{"formula": "ZrNi2In5 (100)", "sg": "I4/mmm", "case": "d_slab = 6.5 Å", "xc": "LDA", "remark": "doubtful: it includes the strain energy of another functional's geometry", "surface energy σ [J/m2]": 1.38}